With RPA@r²SCAN, we obtain for tetragonal IrLaSi3 (No. 107) (remark: doubtful: it includes the strain energy of another functional's geometry) a formation energy of -0.79 eV per atom.